First-principles data

compound; space group; system; theory; remark; formation enthalpy [eV atom⁻¹]; lab value
TiS; P-6m2, No. 187; -; DFT-PBE; doubtful: it includes the strain energy of another functional's geometry; -1.5; TiS (P63/mmc): formation enthalpy = -65 kcal/mol (298 K)
PdNiGeSi; Pmn21, No. 31; -; MACE-MPA-0 (machine-learned potential); -; -0.4; -
tetragonal SiS2; -; -; PBE+D3; doubtful: it includes the strain energy of another functional's geometry; -0.7; SiS2 (Ibam): formation enthalpy = -250.6 kJ/mol (298 K)
MgCo2O4; Cmcm, No. 63; -; PW91; doubtful: it includes the strain energy of another functional's geometry; -1.5; -
Bi2ScSbSe2Te4; Pm, No. 6; 2D form, layer number N = 1; SevenNet-0+D3(BJ) (machine-learned potential); -; -0.4; -
Ga3Al2P4As; R3m, No. 160; -; SevenNet-l3i5 (machine-learned potential); -; -0.5; -
Co2RuNi2Si10; Imm2; -; r2SCAN+rVV10; doubtful: it includes the strain energy of another functional's geometry; -0.4; -
BiSbSe2Te; R3m; -; r2SCAN+rVV10; -; -0.3; -
ordered SnS1.5Te0.5; R-3m, No. 166; -; PET-OMAD-S (machine-learned potential); -; -0.3; -
BiSb3Se2Te4; Cm, No. 8; -; PBE+D3; doubtful: it includes the strain energy of another functional's geometry; -0.2; -
ScBSe3; I-4m2, No. 119; -; DFT (LDA); doubtful: it includes the strain energy of another functional's geometry; -0.7; -
Ga3TeSe2; -; sheet; revPBE+D3(BJ); doubtful: it includes the strain energy of another functional's geometry; -0.4; -
YSc2N3; P4/mmm, No. 123; -; vdW-DF-C09; doubtful: it includes the strain energy of another functional's geometry; -2.3; -
BaHCl; P4/nmm; -; DFT-PBE; -; -1.6; -
In2GaAlO6; R3, No. 146; -; AM05; -; -2.0; -
BaSrHfZrO6; I-4, No. 82; -; DFT-PBEsol; doubtful: it includes the strain energy of another functional's geometry; -3.4; -
InGa2N3; Cmc21; -; PET-OMAD-S+D3(BJ) (machine-learned potential); -; -0.5; -
GaAl4P3As2; Imm2, No. 44; -; PET-OMAD-S (machine-learned potential); -; -0.5; -
Co3Ni2Cu; P-3m1; -; WC; -; 0.0; -
InGa2AlP4; Amm2; -; DFT-PBEsol; -; -0.4; -
In2SeS; P-6m2; -; PBE+D3(BJ); -; -0.5; -
wolframite-type ScTaO4; P2/c, No. 13; -; DFT-PBEsol; -; -3.3; -
Ge2SbGaTe5; P3m1; -; r2SCAN+rVV10; doubtful: it includes the strain energy of another functional's geometry; -0.1; -
Ti6Ir7Al16; Fm-3m, No. 225; -; PET-MAD-S 1.6 (machine-learned potential); -; -0.8; -